Simulation summary

crystal & system & method & ionization energy [eV] \\
\hline
alpha-quartz germanium dioxide & (0001) face, 11.5-Å-thick slab & HSE06@PBE & 9.7 \\